Simulation summary

r²SCAN-D4//ωB97X-D3(BJ) predicts that the gas-phase dissociative ionization e⁻ + Mo(cod)(CO)2 → Mo(CO)2 + cod⁺ + 2 e⁻ (cod: 1,5-cyclooctadiene) (remark: not checked against measurements; a ground state's spin is unsure) has a thermodynamic threshold (T = 0 K) of 11.21 eV.
HSE06 on r²SCAN geometries predicts that ZnO (P63mc) with Si on 6.25% of the Zn sites (2.6×10²¹ cm⁻³) (periodic array of neutral dopants, at the undoped r2SCAN lattice, no spin-orbit coupling) (remark: not checked against measurements) has a ΔE_VBM (doped minus undoped, host cores aligned) of -0.066 eV, a spectral weight retained by the valence band edge of 68 %, a Si share of the VB edge of 0.1 %, a ΔEC on doping (host-core aligned) of -0.693 eV, an unfolded weight at the conduction band edge Ec of 92 % and a CBM weight on Si of 3.1 %.
ωB97M-V/SMD//B3LYP-D4 predicts that the aqueous reaction CH3C(O)OOH + SiH2F(GeH3) → CH3COOH + SiHF(OH)(GeH3) (undissociated molecules at 1 mol/L in pure water, no explicit solvent) (remark: checked against only a few measurements) has a ΔG at 25 °C of -443.1 kJ/mol and an electronic energy change of the reaction of -451.9 kJ/mol.
transition-state theory on optB88-vdW//r²SCAN+rVV10 gives the reaction [C2H2N3]* + HfCp(NMe2)3 → NMe2* + [C2H2N3]Hf(C5H5)(NMe2)2 (HfCp(NMe2)3 = (cyclopentadienyl)tris(dimethylamido)hafnium) at a full inhibitor layer of 1,2,4-triazole (bound by triazole + OH* → C2H2N3* + H2O; 3.4 per nm²) on amorphous SiO₂ with 4.1 OH/nm² (at a gas pressure of 10 Pa, in a 1.45 nm² simulation cell) (remark: not checked against measurements; a higher saddle may lie on the way; an unconfirmed saddle; one patch of a glass that a learned potential made; the by-product is still bonded; the separated products may be too high; the slab has a lower form; with estimated vibrations) a log10 of the net turnover frequency in s⁻¹ at 150 °C, neglecting competing reactions of 3.8, a log10 of the net turnover frequency in s⁻¹ at 250 °C, neglecting competing reactions of 2.5 and a log10 of the net turnover frequency in s⁻¹ at 350 °C, neglecting competing reactions of 1.4.
LAK on r²SCAN geometries predicts that an O atom (bonded to 2 In and 2 Zn at 2.01 to 2.22 Å) in amorphous phase of In-Ga-Zn-O with 5:1:6 cation stoichiometry (defect-free, melt-quenched sample 1) (remark: such values missed their lab check; a learned potential made the glass) has an electric quadrupole coupling constant C_Q of the O-17 nucleus of 1.87 MHz.
vdW-DF2 gives HCl adsorbed on bare β-Mo2N(001) (coverage 0.69 per nm², intact) (remark: the surface is metastable, as it has a lower form; at best metastable, as a reacted form is lower in r2SCAN+rVV10) a minimum Cl-Mo distance between adsorbate Cl and surface Mo of 2.87 Å.
ωB97M-V//ωB97X-D3(BJ) predicts that gaseous TaEtCl (name: chloro(ethyl)tantalum) (remark: a ground state's spin is unsure) has an E(cation//rearranged cation) − E(cation//neutral) of -0.40 eV and an energy of the relaxed anion relative to the anion at the neutral geometry of 0.00 eV.
LC-ωPBE-D3(BJ)/SMD//B3LYP-D4 gives the aqueous cleavage of the Si-N bond of Si(NH2)3-NHSiH3 (a cluster model of silicon nitride) by acetic acid (3 additional explicit H₂O, etchant at 1 mol L⁻¹, alternative pathway (associative) rather than the lowest found) (remark: this method missed its lab check; ωB97M-V's Si-N barriers are far below those from measured etch rates) a Gibbs free energy of activation ΔG‡ at 25 °C for the greatest climb from the reactants or any previously reached minimum of 101.7 kJ/mol.